NiSn [P6_3/mmc]
functional: OFR2
D(E) averaged from about 0.4 eV below to about 0.4 eV above E_F: 0.505 states/eV per atom

Au9InSb2 [P-3m1]
functional: r²SCAN
remark: doubtful
D(E) averaged from about 0.4 eV below to about 0.4 eV above E_F: 0.303 states/eV per atom